With r2SCAN meta-GGA, we obtain for a F–Ge defect pair (F<sub>C</sub>–Ge<sub>Si</sub>) in 4H-silicon carbide [P6<sub>3</sub>mc, no. 186] (4H polytype, charge -1, on the C site with 4 Si at 1.88 to 1.90 Å and the Si site with 4 C at 1.88 to 1.89 Å) (remark: such values missed their lab check; the frozen core may make Si's shifts 10 to 20% too large) a Si 2p E<sub>B</sub>(defective) − E<sub>B</sub>(pristine) in the initial-state picture for an atom 3.6 Å from the defect centre of -0.38 eV, a Si 2p E<sub>B</sub>(defective) − E<sub>B</sub>(pristine) in the initial-state picture for an atom 4.1 Å from the defect centre of -0.28 eV and a Si 2p E<sub>B</sub>(defective) − E<sub>B</sub>(pristine) in the initial-state picture for an atom 5.0 Å from the defect centre of -0.43 eV.